Computed values

With r2SCAN, we obtain for non-crystalline TiTaAlOx (Ti:Ta:Al = 46:34:20) (remark: a learned potential made the glass) a static dielectric constant of 19.193.
With r2SCAN, we obtain for amorphous Si90Zr10 oxynitride with 86% N (remark: a learned potential made the glass) a static dielectric constant of 9.816.